Simulation summary

Formula	Space group	System	Method	Result
ordered In₀.₂Ga₀.₂Al₀.₆Sb	R3m	-1.5% biaxial strain parallel to (0001)	PET-OMat-S (machine-learned potential)	volume 30.7 Å³ per atom
C₆H₁₆CoN₁₀O₈	P1̄	-	optPBE-vdW	calculated energy band gap 0.81 eV
Ba1 Br1 Ca1 P1	R3̄m	-	DD-r2SCANH	calculated minimum direct band gap 3.535 eV
Cr1 Rh5	P4/mmm	+1.2% [100] uniaxial strain	PBEsol	mean density of states in a window of roughly ±0.2 eV centred on EF 1.143 states/eV per atom; total energy per atom referenced to zero strain 2.550 meV per atom; uniaxial normal stress (compression negative) 5.242 GPa